Calculated properties

wurtzite AlN (space group P6_3mc, No. 186), Si on the Al site (SiAl), q = +1; r2SCAN meta-GGA; 4-atom average of the N net atomic charge (Bader) at 1.8 Å from the defect center -2.38 e; 12-atom average of the Al net atomic charge (Bader) at 3.1 Å from the defect center 2.40 e; atoms-in-molecules (AIM) charge of one nitrogen atom 3.1 Å from the defect's center -2.39 e
β-Si3N4(0001) with 6.0 NH2 and 6.0 NH per nm², N atom (in Cl2H2HfN; bonded to 2 H and Hf; accepting an H bond from N) of the adsorbed product of the step N-HfCl3* + NH3 → N-HfCl2(NH2)* + HCl (earlier: HfCl4 binds at N-H and loses Cl as HCl), coverage 0.67 per nm²; r2SCAN on r2SCAN+rVV10 geometries (remark: the product may have lower forms); N Bader charge (ground state) -1.37 e; net Bader charge of the core-ionized nitrogen atom, core-hole charge included -1.26 e; adsorbate Bader electron gain in the core-hole state (overstates charge transfer) 0.22
amorphous HfO2 with 6.7 OH per nm², N atom (bonded to 2 C and Si) of intact adsorbed SiH3(NiPr2), coverage 0.84 per nm²; r2SCAN on r2SCAN+rVV10 geometries (remark: one small patch, and a learned potential made the glass); N Bader charge (ground state) -1.54 e; net Bader charge of the core-ionized nitrogen atom, core-hole charge included -1.33 e; adsorbate Bader electron gain in the core-hole state (overstates charge transfer) 0.11